| Compound | Symmetry | Theory | Result |
|---|---|---|---|
| RbSe2IO8 | C2/m, No. 12 | r2SCAN with spin–orbit coupling | valence spin splitting 0.00 meV; valence spin splitting coefficient α 0.00 eV Å; conduction spin splitting 0.00 meV; conduction spin splitting coefficient α 0.00 eV Å |
| BaZnCr2O8 | R-3, No. 148 | r2SCAN with spin–orbit coupling | valence spin splitting 0.00 meV; valence spin splitting coefficient α 0.00 eV Å; conduction spin splitting 0.00 meV; conduction spin splitting coefficient α 0.00 eV Å |
| C15H16O4 | P21, No. 4 | r2SCAN with spin–orbit coupling | valence spin splitting 0.00 meV; conduction spin splitting 0.00 meV |
| Tl2ZnGeSe4 | I-42m, No. 121 | r2SCAN with spin–orbit coupling | valence spin splitting 0.00 meV; conduction spin splitting 3 meV; conduction spin splitting coefficient α 0.14 eV Å |
| magnesium gallium selenide | R-3m, No. 166 | r2SCAN with spin–orbit coupling | valence spin splitting 0.00 meV; valence spin splitting coefficient α 0.00 eV Å; conduction spin splitting 0.00 meV; conduction spin splitting coefficient α 0.00 eV Å |
| YMgO(BO3) | Pnma | r2SCAN with spin–orbit coupling | valence spin splitting 0.00 meV; valence spin splitting coefficient α 0.00 eV Å; conduction spin splitting 0.00 meV; conduction spin splitting coefficient α 0.00 eV Å |
| MgMoPoO6 | P21212, No. 18 | r2SCAN with spin–orbit coupling | valence spin splitting 2 meV; conduction spin splitting 23 meV; conduction spin splitting coefficient α 0.30 eV Å |
| SrYInCl6 | P-31c, No. 163 | r2SCAN with spin–orbit coupling | valence spin splitting 0.00 meV; valence spin splitting coefficient α 0.00 eV Å; conduction spin splitting 0.00 meV; conduction spin splitting coefficient α 0.00 eV Å |